Simulation summary

* CaScAu4Ga2 (R-3m): r²SCAN unscreened Drude plasma frequency ħω_p 5.68 eV, lowest bare plasma energy over all polarisations 4.57 eV, lowest plasmon energy 12.41 eV, −ε1/ε2 at 633 nm 1.1, solar-weighted absorptance of an optically thick sample 28 %, fraction of daylight transmitted by a 10-nm-thick film 36 %
* In₂Pt₈P (P4/mmm, No. 123): r²SCAN unscreened Drude plasma frequency ħω_p 3.13 eV, lowest bare plasma energy over all polarisations 2.57 eV, lowest plasmon energy 21.24 eV, −ε1/ε2 at 633 nm 0.13, solar-weighted absorptance of an optically thick sample 39 %, fraction of daylight transmitted by a 10-nm-thick film 15 %
* Pd₅La (Cmmm, No. 65): r²SCAN unscreened Drude plasma frequency ħω_p 3.81 eV, lowest bare plasma energy over all polarisations 3.67 eV, lowest plasmon energy 9.35 eV, solar-weighted absorptance of an optically thick sample 47 %, fraction of daylight transmitted by a 10-nm-thick film 25 %, width of the hyperbolic region 0.00 eV
* AgCa₂ (C2/m, No. 12): r²SCAN unscreened Drude plasma frequency ħω_p 4.06 eV, lowest bare plasma energy over all polarisations 3.70 eV, lowest plasmon energy 4.06 eV, width of the transparent region above the plasmon frequency 0.00 eV, −ε1/ε2 at 633 nm 1.9, solar-weighted absorptance of an optically thick sample 24 %
* Sn₃InCu₄Sr₂ (P-4m2, No. 115): r²SCAN unscreened Drude plasma frequency ħω_p 5.39 eV, lowest bare plasma energy over all polarisations 4.94 eV, lowest plasmon energy 12.27 eV, −ε1/ε2 at 633 nm 0.58, solar-weighted absorptance of an optically thick sample 37 %, fraction of daylight transmitted by a 10-nm-thick film 41 %
* Cu₂Zr₃Si₄ (C2/m, No. 12): r²SCAN unscreened Drude plasma frequency ħω_p 2.73 eV, lowest bare plasma energy over all polarisations 2.50 eV, lowest plasmon energy 17.75 eV, solar-weighted absorptance of an optically thick sample 45 %, fraction of daylight transmitted by a 10-nm-thick film 22 %, width of the hyperbolic region 0.00 eV
* Ti2V4C3P3 (C2/c): r²SCAN unscreened Drude plasma frequency ħω_p 2.64 eV, lowest bare plasma energy over all polarisations 2.44 eV, lowest plasmon energy 19.65 eV, solar-weighted absorptance of an optically thick sample 45 %, fraction of daylight transmitted by a 10-nm-thick film 27 %, width of the hyperbolic region 0.00 eV
* Zn₄PdCa₂Si₃ (P-4m2, No. 115): r²SCAN unscreened Drude plasma frequency ħω_p 4.30 eV, lowest bare plasma energy over all polarisations 2.92 eV, lowest plasmon energy 13.87 eV, solar-weighted absorptance of an optically thick sample 47 %, fraction of daylight transmitted by a 10-nm-thick film 26 %, width of the hyperbolic region 0.00 eV